formula & space group & theory & result \\
\hline
Al4Ag5 & P-1, No. 2 & GGA-PBEsol & D(E) averaged from about 0.2 eV below to about 0.2 eV above EF 0.207 states/eV per atom \\
CdZn2Au8 & C2/m, No. 12 & GGA-PBEsol & D(E) averaged from about 0.4 eV below to about 0.4 eV above EF 0.261 states/eV per atom \\
CsBrCl6 & C2/m, No. 12 & RS-DDH & calculated band gap 3.8 eV \\
Ba3As2Sb & P-62m, No. 189 & HSE & calculated band gap 0.8 eV \\